Calculated properties

formula	symmetry	case	method	remark	result
trigonal tellurium	-	substitutional Br, 1 in 27	DFT (LDA)	-	theoretical ε(lowest unoccupied) − ε(highest occupied) 0.000 eV
BaPbTi2O6	Imm2, #44	Fe incorporated on the Ti sublattice, 12.5% Fe	PBE0	-	theoretical ε(lowest unoccupied) − ε(highest occupied) 1.866 eV; cell spin magnetic moment 4 Bohr magnetons; maximum local spin moment 3.236 Bohr magnetons
Sc3In2GaN6	P3m1, #156	Pb incorporated on the In sublattice (site 1 of 2), 1 in 6	DFT-PBEsol	-	theoretical ε(lowest unoccupied) − ε(highest occupied) 0.000 eV
Ba2ZrSnO6	P4/mmm, #123	N incorporated on the O sublattice (next to 2 Zr), 1 in 24	PBE0@PBE	-	theoretical ε(lowest unoccupied) − ε(highest occupied) 2.667 eV; cell spin magnetic moment 1 Bohr magnetons; maximum local spin moment 0.248 Bohr magnetons
In3Ga3P2As4	Pm, #6	S incorporated on the P sublattice (next to 1 Ga and 3 In), 1 in 4	DFT-PBEsol	-	theoretical ε(lowest unoccupied) − ε(highest occupied) 0.000 eV
GeSb2Se2Te2	R3m, #160	neutral vacant Se site (next to 3 Sb), 28-atom cell	HSE06@PBE	-	theoretical ε(lowest unoccupied) − ε(highest occupied) 0.101 eV
In5GaAs3Sb3	Pm, #6	neutral As on the Sb site (site 1 of 3), 24-atom cell	rSCAN	-	theoretical ε(lowest unoccupied) − ε(highest occupied) 0.000 eV
Li3Co2VO6	C2/m	-	DFT-PBEsol	-	theoretical ε(lowest unoccupied) − ε(highest occupied) 0.000 eV
GaAlSb2	R3m	Sn substituting for Al, 1 in 7	DFT-PBE	-	theoretical ε(lowest unoccupied) − ε(highest occupied) 0.000 eV
ordered In0.5Ga0.25Al0.25Sb	P1, #1	neutral vacant Sb site (next to 1 Al, 2 Ga and 1 In), 32-atom cell	DFT-PBE	-	theoretical ε(lowest unoccupied) − ε(highest occupied) 0.000 eV
cesium peroxide (CsO)	Immm, #71	N incorporated on the O sublattice, 1 in 16	PW91	-	theoretical ε(lowest unoccupied) − ε(highest occupied) 0.472 eV
ordered CdS0.5Se0.5	P3m1, #156	P incorporated on the Se sublattice, 1 in 9	DFT-HSE06	doubtful: the step to a band edge, which was taken from another method's bands, may not hold here	theoretical ε(lowest unoccupied) − ε(highest occupied) 0.288 eV